The (110) surface of CaScHf2N4 [Imma] (11.4 Å film) was studied in HISS (remark: doubtful), where its work function equals 1.52 eV. The neutral Se_S defect in triclinic In2ZnSSe3 [P1, No. 1] (35-atom cell, from the pure elements) was studied in HSE06, where its E_form equals 0.06 eV. The Cl_As defect in chalcopyrite MgGeAs2 (1 in 16) was studied in r2SCAN, where its total magnetization of the cell equals 2.001 Bohr magnetons and its maximum local spin moment equals 0.256 Bohr magnetons. the (100) orthorhombic IrFeB surface [Fdd2, No. 43] (8.4 Å film) was studied in HSE06, where its computed E_gap equals 0.00 eV. Within r2SCAN, the neutral P_Pd defect in trigonal Pd2ZrP2 [P-3m1, No. 164] (30-atom cell) is found to have a mean radial shift ⟨Δr⟩ of the defect's first neighbours (negative if inward) of -0.118 Å and a maximum host-atom displacement of 0.151 Å. NiCuAl4 [P-3m1] was studied in PBEsol, where its lowest q = 0 optical phonon frequency ν_opt (minus sign if imaginary) equals 78.72 1/cm. CdBiO3 [R3] was studied in r2SCAN, where its G_VRH equals 38.46 GPa, its E_Hill equals 104.0 GPa, its C11 equals 207.8 GPa, its C12 equals 125.2 GPa, its C13 equals 77.81 GPa and its C33 equals 128.7 GPa. The Ge_Te defect in coloradoite (HgTe) (1 in 27) was studied in PBEsol, where its substitution energy equals 1.45 eV. rhombohedral AlGa3P2Sb2 [R3m, No. 160] was studied in LDA, where its density of states within about 0.2 eV of the Fermi energy equals 0.042 states/eV per atom. Within mBEEF, orthorhombic Cr5Mn3W4Ge2Si2 [Fmm2, No. 42] is found to have a density of states within about 0.4 eV of the Fermi energy of 0.654 states/eV per atom, a degree of spin polarisation around EF of -6.72 % and a maximum local spin moment of 2.719 Bohr magnetons. the (110) tetragonal Ir4Sc5Mg surface [P4/mmm, No. 123] (4.4 Å film) was studied in r2SCAN (remark: doubtful), where its density of states within about 0.2 eV of the Fermi energy equals 0.657 states/eV per atom. Within PBE0, the neutral Se_Te defect (site 4 of 4) in orthorhombic Zn2Hg3SeTe4 [Imm2, No. 44] (30-atom cell) is found to have a computed largest eigenvalue gap in the neighborhood of the Fermi level of 0.930 eV and a computed energy gap between occupied and unoccupied states of 0.930 eV.